Simulation summary

bare Ru(0001), reaction Ru(EtCp)2 → C14H17Ru* + H* (by C-H scission; Ru(EtCp)2 = bis(ethylcyclopentadienyl)ruthenium), 1.01 nm² cell
functional: RPBE//r2SCAN+rVV10
remark: not checked against measurements
reaction energy before product desorption, relative to the separated reactants, with the surface annealed: 0.83 eV

gaseous TiCp(NMe2)⁺, rearranged, cation of: (cyclopentadienyl)(dimethylamido)titanium
functional: ωB97M-V//ωB97X-D3(BJ)
multiplicity of the most stable spin state: 2

HCl* on Si-terminated Mo5Si3(110)
functional: optB88-vdW//rev-vdW-DF2
remark: the same calculation in rev-vdW-DF2 missed its lab check
adsorption energy E_ads (negative = bound): -0.28 eV

subsurface sulfur occupying an interstitial position in Si-terminated tetragonal MoSi2(112), 1.2 S/nm², most stable site at depth ≤ 2.15 Å
functional: BEEF-vdW on rescaled rev-vdW-DF2 geometries
remark: the same calculation in rev-vdW-DF2 missed its lab check on pure metals; metastable, as a structure with a displaced host atom lies over 1 eV lower
ΔE_abs of S vs. gas-phase H2S − H2 (negative = exothermic): 3.97 eV
energy referenced to sulfur adsorbed on the surface: 5.22 eV

clean Si(001)-2×1, with its top three layers of Ge, reaction SiH2Cl2(g) → SiHCl2* + H* (dissociative adsorption) at the two atoms of one dimer (bare Ge and bare Ge), 2.36 nm² cell
functional: transition-state theory on HSE06-D3(BJ)//r2SCAN+rVV10
remark: r2SCAN+rVV10 missed its lab check on barriers
log k (base 10, s⁻¹) referenced to the adsorbed state, T = 800 °C: 9.1
log k (base 10, s⁻¹) referenced to the adsorbed state, T = 1000 °C: 9.6

amorphous In-Ga-Zn oxide (In:Ga:Zn = 5:1:6), Zn atom (bonded to 4 O; to 5 O without the defect; 2.57 Å from the defect) at an O vacancy (charge +2; the missing O was bonded to 2 In and 2 Zn; nearest metals Zn at 1.9 Å, In at 2.2 Å, In at 2.3 Å, Zn at 2.6 Å and Ga at 3.2 Å)
functional: HSE06 on r2SCAN geometries
remark: such values missed their lab check; a learned potential made the glass
C_Q(⁶⁷Zn): 25.4 MHz

5-layer MoS2 with AbA BcB CaC AbA BcB stacking, stacking order: bottom → top, anions: uppercase
functional: HSE06 on r2SCAN+rVV10 geometries
remark: not checked against measurements
average electrostatic potential at the atoms of layer 2 relative to those of layer 1 (layers numbered from the bottom): -43.3 mV
average electrostatic potential at the atoms of layer 3 relative to those of layer 2 (layers numbered from the bottom): -51.4 mV
average electrostatic potential at the atoms of layer 4 relative to those of layer 3 (layers numbered from the bottom): -51.8 mV
average electrostatic potential at the atoms of layer 5 relative to those of layer 4 (layers numbered from the bottom): -57.0 mV

dissociation of adsorbed Rh(C2H5)Cl2 into adsorbed Rh(C2H4)Cl2 and H on the Al/Rh-terminated RhAl(110) surface
functional: harmonic transition-state theory on optB88-vdW//rev-vdW-DF2
remark: the same calculation in rev-vdW-DF2 missed its lab check on barriers
log10 of the forward rate coefficient in s⁻¹ at 200 °C: 4.9
log10 of the forward rate coefficient in s⁻¹ at 300 °C: 6.4
log10 of the forward rate coefficient in s⁻¹ at 400 °C: 7.4
log10 of the reverse rate coefficient in s⁻¹ per surface site at 300 °C, for unit coverages of the reacting species: 4.4